DFT results

When monoclinic VTaGe4 in No. 12 is calculated with PET-MAD-S 1.6 (machine-learned potential), the lowest optical phonon frequency at Γ (imaginary shown as negative) is 122.5 1/cm.
When rhombohedral Ga3AlPAs3 in No. 160 (+2.4% biaxial strain in the (11-20) plane, other dimensions held) is calculated with r2SCAN meta-GGA, the lowest optical phonon frequency at Γ (imaginary shown as negative) is 54.47 1/cm.
When tetragonal Ti2Pt in No. 139 is calculated with EAM (force field), the lowest optical phonon frequency at Γ (imaginary shown as negative) is 156.6 1/cm.
We ran DFT (PBEsol) on rhombohedral Li5Br4F in No. 166 and found that its lowest optical phonon frequency at Γ (imaginary shown as negative) is -165.5 1/cm, its average ε∞ is 3.393, its zero-frequency electronic refractive index (directional average) is 1.842 and its double refraction (ne − no) is -0.032.
We ran DFT (PBEsol) on monoclinic Au2CuSn in No. 6 and found that its lowest optical phonon frequency at Γ (imaginary shown as negative) is 36.16 1/cm.
We ran vdW-DF2 on IrAg2Cu3 in P2/m and found that its lowest optical phonon frequency at Γ (imaginary shown as negative) is 47.90 1/cm.
We ran HSE06+D3(BJ) on monoclinic InGaSe2I2 in No. 8 (+1.5% biaxial strain in the (010) plane, other dimensions held) and found that its lowest optical phonon frequency at Γ (imaginary shown as negative) is 30.40 1/cm.
We ran DFT (PBEsol) on Y2In2S in R-3m (-1% biaxial strain in the (0001) plane) and found that its lowest optical phonon frequency at Γ (imaginary shown as negative) is 45.20 1/cm.
When orthorhombic Nb2H in No. 21 is calculated with SOGGA, the lowest optical phonon frequency at Γ (imaginary shown as negative) is 159.9 1/cm.
We ran DFT (PBEsol) on tetragonal Mn2PtGe in No. 123 (-3.6% uniaxial strain along [100]) and found that its lowest optical phonon frequency at Γ (imaginary shown as negative) is 130.0 1/cm.
We ran MACE-MPA-0 (machine-learned potential) on rhombohedral Ga3Al2P4Sb in No. 160 and found that its lowest optical phonon frequency at Γ (imaginary shown as negative) is 42.96 1/cm.
When tetragonal TaZrCrRu in No. 99 is calculated with DFT (PBEsol), the lowest optical phonon frequency at Γ (imaginary shown as negative) is 107.0 1/cm.
When rhombohedral PbBi2SnO6 in No. 146 is calculated with r2SCAN meta-GGA, the lowest optical phonon frequency at Γ (imaginary shown as negative) is 69.91 1/cm, the average ε∞ is 5.991, the zero-frequency electronic refractive index (directional average) is 2.448 and the double refraction (ne − no) is -0.080.
We ran PET-OMAD-S (machine-learned potential) on trigonal Hf2TiPt9 in No. 164 (-2.25% biaxial strain in the (0001) plane, other dimensions held) and found that its lowest optical phonon frequency at Γ (imaginary shown as negative) is 82.91 1/cm.
When rhombohedral MoGeO2 in No. 166 (-1% uniaxial strain along [11-20]) is calculated with HSE12s, the lowest optical phonon frequency at Γ (imaginary shown as negative) is 85.61 1/cm.
When tetragonal Pd4Se in No. 114 (+3.6% uniaxial strain along [001]) is calculated with PET-OMAD-S (machine-learned potential), the lowest optical phonon frequency at Γ (imaginary shown as negative) is 64.15 1/cm.